First-principles data

FeIrO4 [I41md] | r²SCAN | ΔE_f: -1.18 eV atom⁻¹
Cs2P2S6 [Immm] | perturbation theory (r2SCAN) | electronic contribution to the dielectric constant as entered in AMSET: 3.6
Ti2Ta2In [I4/mmm] | r²SCAN | shear modulus: 69 GPa | Young modulus: 177 GPa
SrMg2O3 [Immm] | HSE | calculated direct band gap: 4.99 eV | density: 4.19 g cm⁻³
K4BeAs2 [R-3m] | Boltzmann equation in r2SCAN+rVV10 | wave-like tunneling fraction of the lattice thermal conductivity at 300 K from the Boltzmann transport equation with r2SCAN: 8.67 % | highest-to-lowest directional ratio of lattice thermal conductivity κ_l at 300 K obtained by solving the BTE with r2SCAN force constants: 1.19 | smallest principal value of the lattice thermal conductivity tensor at 300 K from the Boltzmann transport equation with r²SCAN: 1.25 W m⁻¹ K⁻¹ | mean phonon Γ/ω at 300 K (r2SCAN BTE): 3.18 % | direction-averaged lattice thermal conductivity κ_L at 300 K from dispersion-corrected r2SCAN: 1.4 W m⁻¹ K⁻¹
AgCdCr4Se8 [F-43m] | r²SCAN | density: 5.67 g cm⁻³ | formation energy ΔE_cp relative to the most competing phases: 4 meV/atom | atomisation energy per atom: 3.46 eV atom⁻¹ | density of states at the Fermi energy: 0.35 per eV per atom
strontium metasilicate (SrSiO3) [P-1] | r²SCAN | density: 3.84 g cm⁻³ | formation energy ΔE_cp relative to the most competing phases: 16 meV/atom | atomisation energy per atom: 6.23 eV atom⁻¹; vs experiment: SrSiO3 (hexagonal SrSiO3): density 3.65 g/cm³ (single crystal)
Ra5Ta4O15 [P-3m1], (0001) surface | r²SCAN | E_vac − E_VBM: 4.81 eV
LaGe [Cmcm] | anisotropic Eliashberg theory in r2SCAN | T_c (anisotropic Eliashberg, r2SCAN): 0.9 K
NaAu4In2 [I4/mcm] | anisotropic Eliashberg theory in PBEsol | superconducting transition temperature from anisotropic Eliashberg theory: 0.2 K
KSH [P21/m] | GW (G0W0 from r2SCAN) | calculated electronic band gap: 5.95 eV
double perovskite Ca2AlNbO6 | r2SCAN with independent particles and HSE06's gap | Abbe no.: 31.0 | polarization anisotropy of the absorption onset: 0.02 eV | IPA optical dielectric constant: 4.13 | photovoltaic efficiency limit for an absorber thickness of 500 nm: 0.0 % | α(589 nm): 0.00 per μm
xenotime-type scandium orthoarsenate | r2SCAN+rVV10 | calculated direct band gap: 4.71 eV
gadolinium titanium tantalate (GdTiTaO6) [P312] | r²SCAN | Λ_50 at 300 K (phonon BTE, r2SCAN): 9.3 nm | four-phonon contribution to the total scattering rate of heat-carrying phonons at 300 K (BTE, r2SCAN): 13.8 %
InAl3As4 [P-43m] | r2SCANh | calculated electronic band gap: 2.33 eV
ordered inverse spinel dimagnesium titanate (103) surface | r²SCAN (remark: may be polar) | γ_surf: 1.57 J m⁻²
calcium ferrite-type CaAl2O4 | HSE | calculated direct band gap: 6.76 eV | density: 4.00 g cm⁻³ | formation energy ΔE_cp relative to the most competing phases: 45 meV/atom; vs experiment: CaAl2O4 (P21/c): density 2.981 g/cm³ (298 K)
Nb2Cr2C3 (10-14) surface [R-3m] | r²SCAN | γ_surf: 2.05 J m⁻²
BaSiO3 [P-1] | r²SCAN | ΔE_f: -3.21 eV atom⁻¹; vs experiment: BaSiO3 (P212121): formation enthalpy -1618 kJ/mol (298 K)
Tl6WO12 [R-3] | r²SCAN | volume per atom: 13.6 Å³/atom
Fe2Ge [P-62m] | r²SCAN | total magnetic moment per atom: 1.48 μ_B/atom
3R-tantalum disulphide | r2SCAN+rVV10 | transport spin polarization (negative if minority spins dominate): 17 % | Fermi velocity (RMS average): 2.55 10⁵ m/s | smallest principal plasma frequency: 0.51 eV | ρλ: 26.9 10⁻¹⁶ Ω m² | best-axis resistivity scaling figure of merit ρ_0 × λ: 18.3 10⁻¹⁶ Ω m² | highest ρλ among the transport axes: 409.0 10⁻¹⁶ Ω m²
SrCo2In9 (10-11) surface [P6/mmm], NSP calculation | r²SCAN | γ_surf: 0.76 J m⁻²
MnFeSi2 [P21] | OFR2 | total magnetic moment per atom: 0.25 μ_B/atom